First-principles data

freestanding ZrO₂ membrane with (111) faces and 6 cation layers, derived from the polar oIII polymorph (Pca2_1), c polar, 92 Å² 1×2 cell, 2 × (OH⁻ on the P+ surface, H⁺ on the P− surface), 2 Y replacing Zr in the outermost cation layer at P+, 1 oxygen vacancy per cell
functional: one-shot HSE06 on r2SCAN+rVV10 orbitals and geometries
remark: not checked against measurements
solution energy with chemical potentials set by bixbyite-type Y₂O₃ and m-ZrO₂: -1.061 eV per Y

a free-standing (-111) film of 6 cation layers cut from monoclinic (P21/c) Hf0.5Zr0.5O2, Hf and Zr in alternate planes, 2×1 cell, bare, doped with 2 Y for Hf and 1 O vacancy per 88 Å² cell, dopants in the outermost cation layer
functional: r2SCAN on r2SCAN+rVV10 geometries
remark: not checked against measurements
solution energy with chemical potentials set by bixbyite-type Y₂O₃ and m-HfO₂: -0.383 eV per Y
change in vacuum-level discontinuity on dopant incorporation (surface near the dopants minus remote surface): -0.53 eV